formula	symmetry	system	method	remark	result
ordered Ga0.25Al0.75P	P-43m	niobium dopant on a gallium site, alloy with an ordered atomic arrangement	DD-RSH-CAM	less sure for a partly filled d or f shell	(+2/+1) CTL above the VBM 0.35 eV; (+2/+1) CTL below the CBM 2.11 eV; (+1/0) CTL above the VBM 0.95 eV; (+1/0) CTL below the CBM 1.51 eV
amorphous InGaZnO_x (In/Ga/Zn molar ratio 1/1/4)	-	O atom (neighbours Zn at 1.94 Å (which has 4 O), Zn at 2.02 Å (4 O), Zn at 2.13 Å (3 O), In at 2.15 Å (5 O); 2.59 Å from the defect) at an O vacancy (charge 0; the missing O was bonded to 1 In and 3 Zn; nearest metals Zn at 1.5 Å, Zn at 1.6 Å, Zn at 1.6 Å, In at 2.4 Å and Zn at 3.6 Å)	r2SCAN with half a core hole	such values missed their lab check; a learned potential made the glass	shift in the O K-edge absorption threshold with respect to the same atom without the defect -0.60 eV; O K-edge absorption centroid shift relative to the same atom without the defect -0.14 eV
zinc-blende indium phosphide	-	phosphorus vacancy defect complexed with a sulfur dopant on a phosphorus site, charge +1, spin 1/2, about C1 symmetry, nucleus: P with 4 In at 2.54 to 2.56 Å, 2.56 Å from the atom with the most spin	DD-PBE0 on HSE06 geometries	this charge is never the stable one; the isotropic part lacks core polarization	³¹P Fermi contact hyperfine constant 125 MHz; dipolar ³¹P hyperfine coupling T (A∥ = A_iso + 2T) 23.3 MHz
rutile (titanium dioxide)	-	hydrogen at an interstitial site complexed with hydrogen at an interstitial site, charge 0, spin 1, about C1 symmetry, nucleus: Ti with 6 O at 1.99 to 2.04 Å, 7.49 Å from the atom with the most spin	PBEsol on HSE06 geometries	-	local spin population from Voronoi analysis 0.373 electrons